Calculated properties

AuAlS2 (space group Pccm) was studied in DD-RSH-CAM, where its theoretical band gap equals 3.08 eV.

KLaSTe (space group R3m) was studied in N12, where its V/N equals 32.9 Å^3/atom.